WC gives In2Al3P5 in No. 160 (remark: doubtful: it includes the strain energy of another functional's geometry) a formation energy of -0.42 eV atom⁻¹.
DFT-PBEsol predicts that Ag2Al2TeSe3 in No. 5 has a formation energy of -0.49 eV atom⁻¹.
DFT-HSE06 predicts that Sc2SnTe4 in Cmmm has a formation energy of -0.97 eV atom⁻¹.
DFT (LDA) gives IrPt in No. 221 a formation energy of 0.43 eV atom⁻¹.
DFT-HSE06 predicts that boron monoselenide in No. 42 (remark: doubtful: it includes the strain energy of another functional's geometry) has a formation energy of -0.21 eV atom⁻¹.
DFT-r2SCAN predicts that BaSrRu4Ge2AsP in No. 38 has a formation energy of -0.73 eV atom⁻¹.
optB88-vdW predicts that In2Ga3As2Sb3 in No. 160 (remark: doubtful: it includes the strain energy of another functional's geometry) has a formation energy of -0.14 eV atom⁻¹.
r2SCAN+SOC predicts that Hf2Sb in I4/mmm has a formation energy of -0.45 eV atom⁻¹.
MACE-MPA-0 (machine-learned potential) gives HfSnSi2CGe3 in No. 8 a formation energy of 0.19 eV atom⁻¹.
SCAN gives Rb3AgI4 in No. 65 (remark: doubtful: it includes the strain energy of another functional's geometry) a formation energy of -1.39 eV atom⁻¹.
mBEEF predicts that LaYP2 in No. 123 has a formation energy of -1.76 eV atom⁻¹.
DFT-PBEsol gives Ti6In2O in No. 164 a formation energy of -0.81 eV atom⁻¹.
DFT-r2SCAN gives CuHg2AlSe4 in No. 82 a formation energy of -0.51 eV atom⁻¹.
DFT-PBEsol gives GaAl4Sb2N3 in No. 5 a formation energy of -0.48 eV atom⁻¹.
SOGGA predicts that InSbS3 in No. 62 has a formation energy of -0.44 eV atom⁻¹.
When HfB (phase not stated) is measured, the formation enthalpy is -47 kcal/mol (298 K). DFT-PBEsol gives HfB in Cmcm a formation energy of -0.78 eV atom⁻¹.
OFR2 gives La2Au in No. 225 a formation energy of -0.41 eV atom⁻¹.
DFT-PBEsol gives Sc3N in No. 167 a formation energy of -0.94 eV atom⁻¹.
DFT-PBEsol gives CdZn3TeSe3 in No. 6 a formation energy of -0.56 eV atom⁻¹.
DFT-r2SCAN predicts that CaPbSO6 in No. 149 has a formation energy of -1.42 eV atom⁻¹.
DFT-r2SCAN gives Th4N4ClF3 in Cm a formation energy of -2.90 eV atom⁻¹.
SevenNet-0 (machine-learned potential) gives magnesium gallate in No. 63 a formation energy of -2.07 eV atom⁻¹.
DFT-PBEsol gives ZnCd2Se3 in P3m1 a formation energy of -0.58 eV atom⁻¹.
rVV10 gives Pt3TeS2Se3 in P3m1 a formation energy of -0.35 eV atom⁻¹.